formula & symmetry & case & method & result \\
\hline
trigonal Sr2GeTiO6 & P-3m1 & using the Sr2GeMnO6 cell parameters & r2SCAN+rVV10 & calculated smallest direct gap 2.994 eV \\
C15 NbCo2 & Fd-3m & biaxially strained by -1.5% in the (001) plane & PET-OMat-S (machine-learned potential) & energy relative to the unstrained cell 6.489 meV/atom; mean in-plane stress, positive in tension -5.620 GPa \\
MoSiC2 & P3m1 & - & PET-MAD-S 1.6 (machine-learned potential) & energy of formation 0.1 eV per atom \\
trigonal Sn3S2Se4 & P3m1 & - & PET-OMat-S+D3(BJ) (machine-learned potential) & volume 25 Å³ per atom \\